Calculated properties

At the DFT (r2SCAN) level, Al on Ge's site next to Al on Ge's site in α-quartz GeO2 (P3121) shows a double acceptor level (-/2-) above Ev of 2.22 eV.
At the r2SCAN+rVV10 level, TaP2Se6 (R3) shows an exfoliation energy (E_exf) of 18.1 meV Å⁻², an exfoliation energy per atom of 69 meV per atom, a N(EF) of the monolayer of 0.37 per eV per atom, a vacuum potential jump across the isolated layer of 0.23 eV and a monolayer thickness t (top to bottom atomic plane) of 3.28 Å.
According to r2SCAN with HSE06 band edges, Al on Ge's site in Zn2Ge2As3P (C2) has an acceptor level (0/-) above Ev of 0.02 eV and an acceptor level (0/-) below Ec of 1.33 eV.
At the r2SCAN with HSE06 band edges level, H_i in KCa4(BO3)3 (Ama2) (in the growth that favours it most) shows an E_f(q = +1, EF = E_VBM) of -1.89 eV and an E_f(q = -1, EF = E_VBM) of 5.63 eV.
At the r2SCAN+rVV10 level, a random alloy of Cu2Ge0.467Sn0.533Te3 (Imm2) shows a volume of 27.3 Å^3/atom.
At the HSE06 on a learned potential's paths level, migration of the fluorine vacancy in Rb2Bi2(SeO3)3F2 (Cm) (ion charge: -1, path: the easiest) shows an activation energy for migration of 0.48 eV.
At the DFT (r2SCAN) level, a (10-11)-oriented surface of magnesium rhodium tin oxide MgRh2SnO6 (R3) (terminated by a half-occupied layer of O over Rh, O, O and Sn, from the bulk band edges) shows a conduction band minimum below the vacuum level of 4.22 eV.
According to hybrid DFT (HSE06), interstitial O in Li2PdO2 (Immm) (remark: further charges may be stable) has an acceptor level (0/-) above Ev of 1.90 eV and an acceptor level (0/-) below Ec of 1.29 eV.
At the r2SCAN with HSE06 band edges level, interstitial Cr in zinc-blende GeSi (F-43m) (in the growth that favours it most) shows a ΔHf (EF = E_VBM + Eg/2) of 2.79 eV.
At the r2SCAN with HSE06 band edges level, Mg on Y's site in Y2Si2O7 (P21/m) (remark: further charges may be stable) shows a free-to-bound emission linewidth at 300 K (electron capture in charge state 0) of 0.79 eV.
At the r2SCAN+rVV10 level, a (10-12)-oriented surface of InSiSe3 (P-31m) (terminated by Se over Se, InSi, Se and Se) shows a mean of the two principal surface stresses (tension positive) of 0.3 N/m.
At the r2SCAN with HSE06 band edges level, Zr_Y in yttrium scandium oxide Y3ScO6 (Cmc21) (site 8b at 0.2 0.39 0.05, in the growth that favours it most) shows a ΔHf (EF = E_VBM + Eg/2) of -1.28 eV.
At the r2SCAN with HSE06 band edges level, interstitial In in CuAu-ordered CuInS2 (P-4m2) (remark: further charges may be stable) shows a number of unpaired electrons (q = +3) of 0.00, a number of unpaired electrons (q = +2) of 1 and a number of unpaired electrons (q = +1) of 0.00.
At the r2SCAN with HSE06 band edges level, H_i in strontium indium tantalum oxide Sr2InTaO6 (C2/m) (in the growth that favours it most) (remark: further charges may be stable) shows a ΔHf (EF = E_VBM + Eg/2) of 1.01 eV.
At the r2SCAN with HSE06 band edges level, At_i in GeAt4O12 (P-1) shows a ZPL energy for hole capture by the +1 charge state of 1.84 eV, a relaxation energy E_rel (hole capture, initial charge +1) of 0.66 eV, a ⟨ħω⟩ (h⁺ capture, initial q = +1) of 53 meV, a classical nonradiative hole-trapping barrier (defect charge +1 before capture) of 0.52 eV, a luminescence peak if a centre of charge +1 captures a hole radiatively of 1.18 eV and an emission FWHM at 300 K for hole capture in charge state +1 of 0.50 eV.
According to r2SCAN+U, a (010)-oriented surface of barium lanthanum nickel oxide BaLa2NiO5 (Immm) (terminated by 2 O over BaLa2NiO) has a mean of the two principal surface stresses (tension positive) of 0.9 N/m.